Simulation summary

DFT (r2SCAN) run on In4GaAsSb4 in Imm2, +1.6% biaxial strain in the (001) plane finished: ⟨σ∥⟩ (tension positive) = 1.003 GPa
DFT (r2SCAN) run on ZrPt8 in I4/mmm finished: ΔEf = -0.55 eV per atom
DFT (r2SCAN) run on MgGeN2 in R-3m, under uniaxial strain of +1% in the [1-100] direction finished: volume = 9.5 Å^3/atom
BEEF-vdW run on Hf7NbC2N2 in Pmm2 finished: volume = 15.7 Å^3/atom
MACE-MPA-0 (machine-learned potential) run on In6NSb2PAs2 in Cm, (001)-plane biaxial strain: -1.2% finished: volume = 28.0 Å^3/atom
hybrid DFT (HSE06) run on WGe2 in I4/mmm, (110)-plane biaxial strain: -2.4% finished: DOS near EF (about ±0.2 eV) = 0.076 states/eV per atom, strain energy = 29.54 meV atom⁻¹, ⟨σ∥⟩ (tension positive) = -14.00 GPa
DFT-PBEsol run on Y3PdAg2 in P4/mmm finished: DOS near EF (about ±0.2 eV) = 0.779 states/eV per atom, Voigt–Reuss–Hill shear modulus = 33.83 GPa, Young's modulus E in the Hill approximation = 89.30 GPa, c11 = 126.2 GPa, c12 = 60.85 GPa, c13 = 62.59 GPa
r2SCAN+D3(BJ) run on Kr in Fm-3m, at a pressure of 3 GPa finished: volume = 33.8 Å^3/atom
RPA@r2SCAN run on YFe in P63/mmc finished: ΔEf = 0.15 eV per atom
hybrid DFT (HSE06) run on Sc2CoSn in P4/mmm (remark: doubtful: it includes the strain energy of another functional's geometry) finished: ΔEf = -0.53 eV per atom
DFT (r2SCAN) run on Zr2CoGe2 in C2/m, at a pressure of 15 GPa finished: volume = 15.4 Å^3/atom
MACE-MPA-0 (machine-learned potential) run on In2TiN3 in Cmmm finished: lowest optical-branch frequency at the BZ center (negative for an imaginary mode) = -105.8 cm⁻¹
DFT (LDA) run on PbBi2Te2Se2 in P2/m, +3% uniaxial strain along [100], other dimensions held finished: calculated Eg^dir = 0.368 eV
hybrid DFT (HSE06) run on Zr4AsP3 in Pm-3m, lattice fixed to that of Am4AsP3 finished: calculated energy band gap = 0.00 eV
SevenNet-l3i5 (machine-learned potential) run on Sr3Sc2Cu2O5Se2 in I4/mmm (remark: without LO-TO splitting) finished: highest optical phonon frequency at Γ = 711 cm⁻¹
DFT-PBEsol run on YScO4 in Cm, (001)-plane biaxial strain: +0.5% (remark: doubtful) finished: average electron effective mass = 4.71 m_e
hybrid DFT (HSE06) run on SrGaTaO5 in C2/c, under uniaxial strain of +1.5% in the [010] direction finished: calculated energy band gap = 5.16 eV
rVV10 run on C14H10N4 in P-1 finished: average electron effective mass = 1.26 m_e
DFT (r2SCAN) run on La4CuO7 in C2/m finished: volume = 15.1 Å^3/atom
DFT-PBEsol run on Ba3Ge4 in Immm finished: DOS near EF (about ±0.2 eV) = 0.561 states/eV per atom
N12 run on YScMg6 in P4/mmm finished: volume = 23.2 Å^3/atom
DFT-PBEsol run on NbAu2 in Immm finished: theoretical density = 16.04 g/cc, mean NN distance = 2.804 angstrom, a = 2.894 angstrom, lattice parameter b = 4.124 angstrom, length of lattice vector c = 8.450 angstrom, Nb-site bond length averaged over the 12 nearest neighbours = 2.874 angstrom
hybrid DFT (HSE06) run on SrRhO3 in P63/mmc finished: DOS near EF (about ±0.2 eV) = 0.297 states/eV per atom
DFT (r2SCAN) run on RbKZrCl6 in I-4 finished: a = 7.102 angstrom, length of lattice vector c = 10.45 angstrom, theoretical density = 2.701 g/cc, mean NN distance = 2.666 angstrom